Calculated properties

- SiO$_2$ (amorphous, Si-CH$_3$ coverage 4.1 nm⁻²), etch step (*O)3Si(CH3) + HF(g) + NH3(g) → (*O)2SiF(CH3) + *OH + NH3(g) (HF breaking the Si-O back bond, with NH3 as the proton's relay), at the Si that starts bonded to O at 1.62, O at 1.64, O at 1.67 and C at 1.85 Å, whose 1.62 Å bond breaks, 1.45 nm² cell: rev-vdW-DF2//r2SCAN+rVV10 (remark: not checked against measurements; one patch of a glass that a learned potential made; one site of one small amorphous model) E$_{coads}$ (both molecules before reaction, negative when bound) -1.08 eV, ΔE$_{rxn}$ (separated reactants → separated products, best site found) -2.04 eV
- a-InGaZnO$_4$ cooled at a rate of 270 × 10¹² K/s, Zn atom (bonded to 6 O; to 5 O without the defect; 2.98 Å from the defect) at interstitial H (charge -1; as H on metal; nearest metals Ga at 1.6 Å, Ga at 2.2 Å, In at 2.2 Å, Ga at 2.8 Å and Zn at 3.0 Å): LAK on r2SCAN geometries (remark: such values missed their lab check; a learned potential made the glass; usually not the lowest form at this charge) ⁶⁷Zn NMR quadrupolar coupling parameter C_Q 24.7 MHz